Simulation summary

| Formula | Space group | Method | Remark | Result |
|---|---|---|---|---|
| Mg2GeSe4 | I-42m, #121 | HSE06 | - | electron effective mass 0.71 m_e |
| Tl2ThSnS4 | P2/m | HSE06 | doubtful: it includes the strain energy of another functional's geometry | formation energy -1.08 eV/atom |
| Ti2CN4 | P-3m1, #164 | optB88-vdW | - | formation energy -1.21 eV/atom |
| P2O2Se | I4/mmm, #139 | LDA | - | volume 11.9 Å³/atom |